Calculated properties

Within HSE06+SOC, holes in the valence band of β-Ca3N2 is found to have a Seebeck coefficient S at T = 900 K and doping concentration 1e+18 cm⁻³ of 856 uV/K, a Seebeck coefficient S at T = 900 K and doping concentration 1e+19 cm⁻³ of 658 uV/K, a Seebeck coefficient S at T = 900 K and doping concentration 1e+20 cm⁻³ of 460 uV/K and a Seebeck coefficient S at T = 900 K and doping concentration 1e+21 cm⁻³ of 262 uV/K. N-type carriers in Li4Ba3Sb4 (Immm, no. 71) was studied in HSE06+SOC, where its Seebeck coefficient S at T = 900 K and doping concentration 1e+18 cm⁻³ equals -7 uV/K and its Seebeck coefficient S at T = 900 K and doping concentration 1e+19 cm⁻³ equals -16 uV/K.